First-principles data

formula	symmetry	system	functional	E(lowest unoccupied d) − EC (G₀W₀/r²SCAN+U, with SOC) [eV]
NiPd3O6	Pbam	start: r²SCAN+U	spin-polarised G₀W₀@r2SCAN+U (with r2SCAN+U's spin-orbit coupling added)	0.00